r2SCAN+rVV10 gives the ligand transfer F* + TiCl4 → Cl* + TiFCl3, which hands Cl to a top In atom (originally bonded to 6 F; already with 2 Cl in place of as many F) on InF3(01-12) (1.17 nm² cell) (remark: the ligand ends on another atom) a chlorine-indium distance in the product between the atoms that were meant to bond of 4.50 Å.
r²SCAN gives solute Os atoms in CHf (space group Fm-3m) (chemical potentials bounded by the elemental phases or spontaneous vacancy formation, competing compounds not considered) (remark: this method missed its lab check) an equilibrium Ea for C-vacancy-assisted diffusion from the ground-state site, Hf-rich of 5.10 eV and an equilibrium activation energy for diffusion by the C vacancy mechanism, relative to its most stable site (C-rich limit) of 9.44 eV.
LAK on r2SCAN geometries predicts that a Ga atom (bonded to 4 O; 2.92 Å from the defect) at an O vacancy holding one H (charge -1; as H on metal; the missing O was bonded to 2 In and 2 Ga; nearest metals In at 1.9 Å, Ga at 1.9 Å, Ga at 2.1 Å, In at 2.6 Å and Ga at 3.5 Å) in amorphous In-Ga oxide (In:Ga = 2:1) (remark: such values missed their lab check; a learned potential made the glass; metals trap two of the electrons, and in HSE06 such forms are almost never as stable as charge +1) has a ⁷¹Ga quadrupole coupling C_Q (eQV_zz/h) of 21.3 MHz.
harmonic transition-state theory on optB88-vdW//rev-vdW-DF2 gives the surface reaction Zn(C2H5)2(ads) → Zn(C2H5)(ads) + C2H5(ads) on Ru(0001) at an initial C2H5 coverage of 4.9 nm⁻² (slab cell with a surface area of 1.02 nm²) (remark: the same calculation in rev-vdW-DF2 missed its lab check on clean surfaces' barriers; an adsorbed state may be short-lived; the layer has a lower arrangement that the search missed; the search may have missed a lower arrangement of the layer; no saddle, as the path falls straight to the products; may be too fast, as any rise to the separated fragments isn't counted) a 200 °C forward rate constant, log10(k/s⁻¹) of 11.7, a 300 °C forward rate constant, log10(k/s⁻¹) of 11.8 and a 400 °C forward rate constant, log10(k/s⁻¹) of 11.9.
HSE06 on r2SCAN+rVV10 geometries gives HfO2:Sc,W (12.5 and 6.25 cat%, respectively) in the monoclinic P21/c phase (fully relaxed, single Hf26Sc4W2O64 SQS) (remark: not checked against measurements) a calculated Eg (counting any defect levels) of 3.73 eV.
harmonic transition-state theory on r2SCAN+rVV10//rev-vdW-DF2 predicts that HCOOH* → HCO* + OH* on Ir(100) (remark: the same calculation in rev-vdW-DF2 missed its lab check on barriers) has a 200 °C forward rate constant, log10(k/s⁻¹) of 9.9, a 300 °C forward rate constant, log10(k/s⁻¹) of 10.2, a 400 °C forward rate constant, log10(k/s⁻¹) of 10.4, a log10 of the reverse rate constant in s⁻¹ at 300 °C, per site at unit coverages of 3.1 and a log10 γ at 300 °C, γ = reaction probability per gas-surface collision of 0.0.
HSE06 gives an O vacancy with added F near the interface of SiO2 on Si(001) (model 2) (0.8 Å into the Si from interface 1) (remark: one site in one model; shallow levels aren't counted) a stable defect charge at EF − EV = 0, with EV that of Si of 1 e and a q at EF = E_CBM of Si of -1 e.
HISS predicts that an O vacancy with 2 N in place of 2 O beside it near the interface of orthorhombic HfO2(100) on amorphous SiO2 (0.7 Å into the orthorhombic HfO2 from interface 1) (remark: one site in one model; a metastable level in HSE06; the defect moves or rebonds away from this site; includes a wider rearrangement of the stack; the same calculation in HSE06 missed its lab check) has a thermodynamic transition level (0/-1) with respect to the valence band maximum of orthorhombic HfO2 of 6.43 eV and a thermodynamic transition level (-1/-2) with respect to the valence band maximum of orthorhombic HfO2 of 6.06 eV.
optB86b-vdW on r2SCAN geometries predicts that vacancy-assisted antimony migration in NNb (space group P-6m2) (Nb sublattice, paired with V_Nb, rich limits at the elemental references or the onset of spontaneous vacancy formation, other compounds not considered) (remark: the same calculation in r2SCAN missed its lab check; diffusion in real samples may be far faster) has an activation energy of diffusion with equilibrium vacancies, Nb-rich of 6.41 eV and an activation energy of diffusion with equilibrium vacancies, N-rich of 3.74 eV.
CCSD(T)//ωB97X-D3(BJ) predicts that the gas-phase dissociative ionization e⁻ + TeCl(OtBu) → Te(OtBu)⁺ + Cl + 2 e⁻ (remark: not checked against measurements) has a thermodynamic threshold energy at 0 K of 10.66 eV.
HSE06-D3(BJ)//r2SCAN+rVV10 gives the reaction Ga(C2H5)3(g) → Ga(C2H5)2* + C2H5* (dissociative adsorption; Ga(C2H5)2 goes to the N atom and C2H5 to the Al atom) at two bonded surface atoms (bare Al and bare N) on clean (11-20) AlN (A_cell = 1.07 nm²) (remark: r2SCAN+rVV10 missed its lab check on barriers; a lower path may exist) a transition-state energy above the adsorbed reactants of 0.48 eV, a relative energy of the TS (separated reactants = 0) of -2.53 eV and an Ea,rev of 0.05 eV.
r2SCAN molecular dynamics gives the recoil ejection of WF from the surface of clean W(110) surface after addition of 3.5 F/nm² (outward-normal kick to the whole WF group incl. shared ligands, 10 W-W and 1 F-W bonds to the surface, W 1.57 Å below the highest atom, 0.85 nm² cell, 0 K, single trajectory at 11.69 eV recoil) a sphere-integrated magnetic moment on the WF fragment after 177.03 fs of 3.74 μB and a sphere-integrated magnetic moment on the WF fragment after 239.14 fs of 3.92 μB.
LAK on r2SCAN geometries gives an O atom (bonded to 1 In and 2 Ga; 3.55 Å from the defect) at interstitial H (charge +1; as a hydroxyl; nearest metals Ga at 2.4 Å, In at 2.8 Å, Ga at 2.8 Å, In at 3.0 Å and Ga at 3.1 Å) in a-InGaO (In:Ga = 1:2) (remark: such values missed their lab check; a learned potential made the glass) a ¹⁷O quadrupolar coupling constant C_Q of 4.94 MHz.
PBE0-D3(BJ)//ωB97X-D3(BJ) predicts that the gas-phase dissociative electron attachment e⁻ + Ni(OH)(iPr-amd) → Ni(iPr-amd)⁻ (rearranged) + OH (iPr-amd: N,N'-diisopropylacetamidinato) (remark: not checked against measurements; lacks the spin-orbit correction) has a thermodynamic threshold energy at 0 K of 3.41 eV.
PBEsol gives the band of the rock of GeH2 bonded to Ge (mixed with the wag of H bonded to Ge and Si; rock of GeH2 bonded to two Ge; one mode per cell) at the reacting site after the step Ge2H6(g) → Ge2H5* + H* (at the two atoms of one dimer (bare Ge and bare Ge)) on clean Si(001)-2×1 (2.4 nm² cell) (remark: not checked against measurements; the product may have lower forms) an infrared intensity per cell for polarization perpendicular to the surface of 0.4 km/mol.
r2SCAN ΔSCF on r2SCAN+rVV10 geometries predicts that a W atom (in F5W; bonded to 5 F, and to 2 Ge of the surface) of reacted WF6 (split into F5W (on Ge and Si) and F (on Si)) on clean Si0.5Ge0.5(100)-p(2×2) with buckled dimers (coverage = 0.82/nm2) (remark: its lab check passed, but had no case like this; one random arrangement of the alloy; its calibration, in a metal, may not carry over; other products may be lower; less sure, as electrons probably drifted into a level that the hole pulls down; less sure for a transition metal in a compound) has a W 4f7/2 binding energy (referenced to the vacuum level of the adsorbate-free surface, calibrated to one measured line) of 39.63 eV.